We ran optB88-vdW//r2SCAN+rVV10 on the reaction [C7H17NO2Si]H* + MoO2Cl2 → [C7H17NO2Si]MoO2Cl* + HCl at a full inhibitor layer of (3-aminopropyl)triethoxysilane (bound by APTES + H* → SiC7H18NO2* + C2H6O; 1.4 per nm²) on a-SiO₂ slab with 4.1 surface OH per nm² (simulation cell cross-section 1.45 nm²) (remark: not checked against measurements; one patch of a glass that a learned potential made; the slab has a lower form) and found that its transition-state energy relative to the separated reactants is 0.35 eV, its energy barrier with respect to the adsorbed state is 1.37 eV, its reaction energy from the separated reactants to the adsorbed products is -0.16 eV and its ΔE_rxn (separated reactants → separated products) is 0.28 eV.
We ran r2SCAN meta-GGA on diffusion of the P_As-v_As complex in CuAu-I ordered InGaAs₂ (an ordered alloy, path: the lowest for long-range travel within one plane, charge +1) (remark: a rival form or path lies close; not checked against measurements) and found that its pressure derivative of the migration barrier, dE_m/dP is 13.5 Å³, its rate of change of the diffusion barrier with equibiaxial tensile strain in the (001) plane is -127 meV/%, its minimum strain derivative of the migration barrier over orientations, for tensile strain under uniaxial stress along [100] of the tetragonal cell is -82 meV/% and its (∂Em/∂ε)_max over orientations, uniaxial stress along [100] in the tetragonal setting, tension positive is -43 meV/%.
When acid-promoted hydrolysis of the Si–C linkage in Si(OH)₃–CH₂SiH₃ (model compound for SiC or SiCO) with aqueous H₃O⁺ (no further explicit waters, etchant at 1 mol/L, direct path with no adduct) is calculated with LC-ωPBE-D3(BJ)/SMD//B3LYP-D4 (remark: this method missed its lab check; with so few waters the separated reactants lie too high, so the etchant seems too reactive), the Gibbs free energy of association of the separated reactants into the reactant complex at 25 °C is -7.9 kJ mol⁻¹, the relative Gibbs free energy of transition state 1 (H transfer, 25 °C, separated reactants = 0) is 114.2 kJ mol⁻¹, the ΔG (separated reactants → intermediate, bond uncleaved, T = 25 °C) is 82.4 kJ mol⁻¹, the Gibbs energy of the second transition state relative to the separated reactants (Si-O forms and Si-C breaks, 25 °C) is 93.9 kJ/mol and the Gibbs free energy change from the separated reactants to the product complex at 25 °C is -28.4 kJ mol⁻¹.
When Ta_1 on Ti(0001) is calculated with r2SCAN+rVV10 (remark: this method missed its lab check on barriers; the saddle is unconfirmed), the Ea for hopping along the fast-diffusion direction is 0.024 eV.